Simulation summary

revPBE+D3(BJ) run on Cd8Zn4Se5S3Te4 in P1 (remark: doubtful: it includes the strain energy of another functional's geometry) finished: mixing enthalpy with respect to Cm Cd₂ZnSe₂Te and Cm Cd₂ZnS₂Te = -2.624 meV/atom
r2SCAN meta-GGA run on Cd₈Zn₄SeS₇Te₄ in P1 finished: mixing enthalpy with respect to Cm Cd₂ZnSe₂Te and Cm Cd₂ZnS₂Te = -3.411 meV/atom